Benchmark for BaY2Se4 (Pnma)

Density. Experiment gives 5.17 g/cm³ (CaFe2O4 type, X-ray) and 5.23 g/cm³ (CaFe2O4 type, pycnometric). Calculations give 5.14 g/cm³ with r²SCAN and 5.21 g/cm³ with r2SCAN+rVV10.